Computed values

formula & case & theory & strain energy [meV/atom] & direction-averaged in-plane stress σ_ip (positive for tension) [GPa] \\
\hline
2H-WSe2 & +3.6% biaxial strain in the (0001) plane, other dimensions held & optB88-vdW & 35.29 & 6.864 \\